Formula  Symmetry  Case  Theory  Remark  Result  lab value
Ba3GeTe4  Pm-3m  -  RPBE  -  hole effective mass (harmonic mean over directions) 0.442 m₀; isotropic shear modulus μ (Hill approximation) 17.04 GPa; E_VRH 42.90 GPa; elastic tensor component C11 68.36 GPa; elastic tensor component C12 10.24 GPa  -
ScGa2BAs4  Pm, no. 6  -  GLLB-SC  doubtful  hole effective mass (harmonic mean over directions) 0.658 m₀  -
Cd6Se5Te  Cm, no. 8  -  PBEsol  -  hole effective mass (harmonic mean over directions) 0.145 m₀  -
YSc2InN4  Cmme, no. 67  -  PBE  -  hole effective mass (harmonic mean over directions) 0.370 m₀  -
corundum-type Ga2O3  -  -  GLLB-SC  -  hole effective mass (harmonic mean over directions) 1.531 m₀  -
Na3LiNb4O12  C2, no. 5  (001) biaxial strain, ε = +1.5%  r2SCAN  doubtful  hole effective mass (harmonic mean over directions) 2.878 m₀  -
zinc-blende ZnO  -  shear strain of +3.6% between the [001] and [110] directions  r2SCAN  -  hole effective mass (harmonic mean over directions) 0.560 m₀; energy relative to the unstrained structure 3.295 meV/atom; shear component of the stress tensor 2.383 GPa  unstrained ZnO (wurtzite, P63mc): hole mass = 0.59 m_e (single value)
ScSbSeTe2  -  2D sheet, in-plane εxx = εyy = +2%  r2SCAN  -  hole effective mass (harmonic mean over directions) 0.256 m₀; energy relative to the unstrained structure 6.431 meV/atom; average in-plane stress σ2D (+ tensile, − compressive) 1.663 N/m  -
WSe3  P4/ncc, no. 130  (001) biaxial strain, ε = -2%  PBE+D3(BJ)  -  hole effective mass (harmonic mean over directions) 0.757 m₀; energy relative to the unstrained structure 9.671 meV/atom; average in-plane stress (tensile positive) -2.783 GPa  -
In2GaYN4  Pm, no. 6  pressurized to 6 GPa  GLLB-SC  doubtful  hole effective mass (harmonic mean over directions) 0.470 m₀  -
rock-salt GaN  Fm-3m, no. 225  +0.8% uniaxial strain parallel to [111]  PBE  doubtful  hole effective mass (harmonic mean over directions) 0.658 m₀  unstrained GaN (wurtzite, P63mc): hole mass = 0.8 m_e
Zn2InAl3O8  R-3m, no. 166  -  PBE  -  hole effective mass (harmonic mean over directions) 1.795 m₀  -
InAlB2N4  Pm, no. 6  -  PBE  doubtful  hole effective mass (harmonic mean over directions) 0.509 m₀  -
Ge2SiN4  Pm, no. 6  +2% uniaxial strain parallel to [010]  PBE+D3(BJ)  doubtful  hole effective mass (harmonic mean over directions) 1.172 m₀  -
TiSi2C3  P3m1, no. 156  (0001) biaxial strain, ε = -3%  PBEsol  -  hole effective mass (harmonic mean over directions) 0.836 m₀; energy relative to the unstrained structure 30.04 meV/atom; average in-plane stress (tensile positive) -15.15 GPa  -
YInAlN3  C2/m, no. 12  -  vdW-DF2  -  hole effective mass (harmonic mean over directions) 0.649 m₀  -
MnGa2O4  Fd-3m, no. 227  -  PBEsol  doubtful  hole effective mass (harmonic mean over directions) 3.744 m₀  -
Cs2PbGeCl6  P4/mmm, no. 123  -  PBE  -  hole effective mass (harmonic mean over directions) 0.171 m₀  -
ZrSnSSe3  P3m1  -  rev-vdW-DF2  -  hole effective mass (harmonic mean over directions) 0.908 m₀  -
MgLaYO4  I4mm, no. 107  -  PBE  doubtful  hole effective mass (harmonic mean over directions) 1.589 m₀  -
MgZnO2  P-3m1, no. 164  -2.4% uniaxial strain parallel to [11-20]  r²SCAN+D3(BJ)-ATM  -  hole effective mass (harmonic mean over directions) 1.252 m₀; energy relative to the unstrained structure 4.921 meV/atom; uniaxial stress (tension positive) -7.085 GPa  -
Ba2CaTi3O9  Cmmm, no. 65  shear strain of +3.6% between the [001] and [100] directions  PBEsol  doubtful  hole effective mass (harmonic mean over directions) 1.170 m₀  -
Cs2NaAuCl6  I4/mmm, no. 139  pressurized to 1.5 GPa  PBE  doubtful  hole effective mass (harmonic mean over directions) 2.076 m₀  -
TlCu7O4  C2/m, no. 12  -  PBE+D4  -  hole effective mass (harmonic mean over directions) 0.403 m₀  -
smithsonite (ZnCO3)  -  (0001) biaxial strain, ε = +1.6%  LDA  -  hole effective mass (harmonic mean over directions) 1.667 m₀  -
Mg2SiGeO6  Cm, no. 8  -  PBEsol  doubtful  hole effective mass (harmonic mean over directions) 2.156 m₀  -
Cd4ZnTe5  Imm2  -4.5% biaxial strain in the (001) plane, other dimensions held  optB88-vdW  -  hole effective mass (harmonic mean over directions) 0.169 m₀  -
Ge5Si  Imm2, no. 44  (001) biaxial strain, ε = +1%  GFN1-xTB (tight binding)  doubtful: the gap is so narrow that the bands may be inverted  hole effective mass (harmonic mean over directions) 0.049 m₀  -
ScGe2SbTe5  P3m1, no. 156  (0001) biaxial strain, ε = -1.5%  rev-vdW-DF2  -  hole effective mass (harmonic mean over directions) 0.126 m₀; energy relative to the unstrained structure 3.631 meV/atom; average in-plane stress (tensile positive) -1.307 GPa  -
MgCdZn2Te4  Cm  -  PBE+D3(BJ)  -  hole effective mass (harmonic mean over directions) 0.229 m₀  -
LaYO3  P3m1  -  r²SCAN+rVV10  doubtful  hole effective mass (harmonic mean over directions) 1.201 m₀  -
MgZrO3  Pnma  -  PBE  -  hole effective mass (harmonic mean over directions) 0.882 m₀  -